We ran r²SCAN on Ca5Au2N4 in P4/ncc and found that its electron DOS mass mde is 1.5 m₀, its effective density of states for electrons at T = 300 K is 4.8e+19 cm^-3, its energy difference between the first and second conduction bands is 0.00 eV, its effective mass of a hole (m*h) is 4.4 m₀, its density of states effective mass of holes is 14 m₀ and its Nv at 300 K is 1.4e+21 cm^-3.